Calculations on orthorhombic calcium silicide (CaSi) in No. 63 (off-stoichiometric, +0.2 at.% Si) with r²SCAN + transition-state theory with r²SCAN vibrations (remark: this method missed its lab check on diffusion in compounds; a lower path may exist; uses lower magnetic states in which it wasn't relaxed) yield an Arrhenius activation energy of the c-axis mass-transport diffusion coefficient of Ca (not the tracer coefficient) at 300 °C of 0.85 eV, a log₁₀(Dc / cm² s⁻¹) for net Ca transport at 100 °C (non-tracer) of -17.6, a log₁₀(Dc / cm² s⁻¹) for net Ca transport at 300 °C (non-tracer) of -13.6, a log₁₀(Dc / cm² s⁻¹) for net Ca transport at 400 °C (non-tracer) of -12.5, an Arrhenius pre-exponential term for net Ca transport diffusivity along [001], not tracer diffusivity of 8e-07 cm²/s and a Va of D_Ca parallel to the c-axis (net-transport diffusivity, not tracer) of 0.96 atomic volumes.